Simulation summary

Task: estimate the r²SCAN result for neutral V_{P} (site 3 of 5) in Al3AsIn3P5 (Pmm2) (supercell of 24 atoms).
Answer: mean outward shift of the defect site's first shell of neighbours -0.080 Å and largest shift of a host atom 0.753 Å

Task: estimate the HSE result for neutral V_{Cd} (site 3 of 3) in cadmium zinc selenide (Cd3ZnSe4) (Pm) (vs. pure elements, 32 atoms/cell) (remark: doubtful: it includes the strain energy of another functional's geometry).
Answer: defect formation energy 4.42 eV

Q: What does HISS give for potassium hexafluoroiridate(V) (KIrF6) (R-3m) (remark: doubtful)?
A: The mean electron mass is 6.86 electron masses.

Task: estimate the HSE result for In_{Ge} (4-fold site) in lanthanum zinc tin germanide (La2Zn4SnGe3) (C222) (1 in every 9 substituted).
Answer: density of states within about 0.4 eV of the Fermi level 0.293 states/eV per atom

Q: What does r2SCAN+D3(BJ) give for In_{Ga} (site 2 of 2) in gamma-gallium selenide (R3m) (1 in every 14 substituted)?
A: The substitution energy is 0.15 eV.

Task: estimate the LDA result for the (110) surface plane of intermetallic PdNiIn2 (Fm-3m) (film 4.5 angstroms in thickness) (remark: doubtful: it includes the strain energy of another functional's geometry).
Answer: surface energy 1.30 J/m²

Task: estimate the LDA result for S substituting for O (3-fold site) in Mg3V2O8 (R-3m) (1 in 32) (remark: doubtful: it includes the strain energy of another functional's geometry).
Answer: substitution energy 3.67 eV

Task: estimate the BLYP result for a neutral Bi vacancy in Ba2CuBiO6 (I4/mmm) (40-atom cell, from the pure elements) (remark: doubtful: it includes the strain energy of another functional's geometry).
Answer: defect formation energy 5.85 eV

Task: estimate the GGA-PBEsol result for a (10-10) film of AgTl2VCl6 (about 12 Å thick (on the ordered crystal's own axes), with F for the outermost Cl).
Answer: work function 4.46 eV

Q: What does PBEsol+U give for a (001) surface slab of neodymium monotelluride (NdTe) (film thickness ~10 Å) (remark: doubtful: the run may have ended in a false, metastable or unconverged electronic or spin state)?
A: The net moment is 1.99 μB per atom.

Q: What does HSE give for a sheet of Zr2TaSe6?
A: The density of states within about 0.4 eV of the Fermi level is 0.328 states/eV per atom.

Q: What does PBEsol+DMFT give for the (110) surface of CoNiCu3Al5 (P4mm) (4.1 Å film)?
A: The calculated band gap is 0.00 eV.